Calculated properties

## HfO2 in Pca21, Ti on Hf's site next to interstitial H, charge -2, spin 1/2, about C1 symmetry, nucleus: Ti with 7 O at 2.08 to 2.47 Å, part of the defect and with the most spin
HSE06 hybrid DFT results
remark: the electron may be partly the host's own
Voronoi spin population of the atom: 0.920 electrons
s-projected spin magnetization within the atom's PAW sphere: 0.005 electrons
p-orbital spin population in the atom's PAW sphere: 0.006 electrons
d contribution to the site's PAW-sphere spin magnetisation: 0.886 electrons